First-principles data

Sr₂HfNbO₆ in #123 by DFT (PBEsol) → lattice parameter along the a axis 4.056 Å, c-axis lattice parameter 8.123 Å, crystallographic density D_x 6.742 g/cm3, ⟨d_NN⟩ 2.187 Å
YZnNi₄ in #65 by DFT (PBE) (remark: without LO-TO splitting) → highest Γ-point phonon frequency 297 cm^-1
LaBiFe₂O₆ in #155, spin polarisation off by DFT (PBEsol) → DOS near E_F (about ±0.2 eV) 1.205 states/eV per atom, energy difference E − E(FM start) 379.2 meV per Fe atom
ordered Mg₀.₂₅Cd₀.₂₅Zn₀.₅S in #6 by DFT (PBEsol) (remark: without LO-TO splitting) → highest Γ-point phonon frequency 366 cm^-1
MnFe₂Pd₃ in #123 by PET-OMat-S (machine-learned potential) → lowest optical phonon frequency at Γ (imaginary shown as negative) 78.66 cm^-1
Cd₂HgTe₃ in #21 by rev-vdW-DF2 (remark: doubtful: the gap is so narrow that the bands may be crossed or inverted) → calculated band-gap energy 0.1 eV
ordered In₀.₁₂₅Ga₀.₈₇₅P₀.₁₂₅As₀.₈₇₅ in #8, under biaxial strain of +3% in the (001) plane by r2SCAN meta-GGA (remark: doubtful: the gap is so narrow that the bands may be crossed or inverted) → calculated direct gap E_g,dir 0.108 eV
Ga₃PAs₂ in #8 by rev-vdW-DF2 → calculated band-gap energy 0.4 eV